Simulation summary

tetragonal Pb$_8$S$_2$TeSe$_5$ [I4/mmm] was studied in MS1 (remark: doubtful: it includes the strain energy of another functional's geometry), where its energy of mixing from Pb4STe3 and Pb4SSe3 in the P4/mmm structure equals 6.683 meV/atom.